First-principles data

crystal & symmetry & system & functional & remark & result \\
\hline
Sc$_2$S$_2$Se & Immm & (1 0 0) face, 11.1 Å thick layer & rev-vdW-DF2 & - & IP 5.31 eV \\
TaSi2C3 & Cm & neutral C-on-Si antisite (site 4 of 4), 36-atom cell & OFR2 & - & N(E) within ~0.4 eV of E$_F$ 0.243 states/eV per atom \\
NaCNS & Pnma & $\mathrm{P_{S}}$, 1 out of 8 & r²SCAN+D3(BJ) & - & net spin magnetic moment per cell 1 μ_B; highest spin magnetic moment among all atomic sites 0.196 μ_B \\
Zr-Pd-In compound ZrPd$_5$In$_4$ & P4/mmm & (1 1 0) face, 4.7 Å thick layer & HSE06 & doubtful: it includes the strain energy of another functional's geometry & surface energy per unit area 0.95 J/m^2 \\
Mg3S2Se & Cc & neutral Mg vacancy (site 2 of 3), 72-atom cell, from the pure elements & r²SCAN+D3(BJ) & doubtful: it includes the strain energy of another functional's geometry & E$_{form}$ 6.56 eV \\
Y$_8$P$_3$S$_4$ & C2/m & neutral $\mathrm{V_{Y}}$ (next to 2 P and 3 S), 30-atom simulation cell, with respect to the elemental phases & LDA & doubtful: it includes the strain energy of another functional's geometry & E$_{form}$ 3.32 eV \\
nickel silicide Ni$_3$Si$_4$ & C2/m & (0 0 1) face, 17.9 Å thick layer & PBEsol & - & N(E) within ~0.2 eV of E$_F$ 0.312 states/eV per atom \\
Cr-Ru compound CrRu$_3$ & P6$_3$/mmc & (0001) face, 10.6 Å thick layer & r2SCAN & doubtful & net magnetization 0.28 μB/atom \\
yttrium gold silicide YAuSi & P6$_3$mc & - & v2-sregTM & - & N(E) within ~0.4 eV of E$_F$ 0.450 states/eV per atom \\
Y6Ge2SbSe3 & P-1 & - & rMS-RPBEl & - & N(E) within ~0.4 eV of E$_F$ 0.211 states/eV per atom \\
chromium tungsten molybdenum nitride Cr$_2$WMoN$_4$ & P-6m2 & - & r2SCAN & without LO-TO splitting & highest optical phonon frequency at Γ 627 cm^-1 \\
Hf2RhAl3 & R-3m & neutral Al vacancy, 24-atom cell, from the pure elements & PET-MAD-S 1.6 (machine-learned potential) & - & E$_{form}$ 2.74 eV \\
magnesium cadmium zinc oxide Mg$_6$CdZnO$_8$ & C2/m & $\mathrm{N_{O}}$ (site 3 of 4), doped with 12.5% nitrogen & AM05+U & doubtful: the moment doesn't fit the electron count, so bands are partly filled on this k-mesh & net spin magnetic moment per cell 0.750 μ_B; highest spin magnetic moment among all atomic sites 0.369 μ_B \\
indium gallium telluride InGa$_2$Te$_3$ & C2/m & - & rev-vdW-DF2 & - & conduction-band effective mass 0.13 m0 \\
filled skutterudite SrRu$_4$Sb$_{12}$ & - & $\mathrm{In_{Sb}}$, 1 out of 24 & BEEF-vdW & doubtful: it includes the strain energy of another functional's geometry & substitution energy 0.86 eV \\
Ti-In compound Ti$_5$In & - & (010)-oriented slab, roughly 12 Å in thickness, outermost Ti sites occupied by Nb & PBEsol & - & work function φ 4.78 eV \\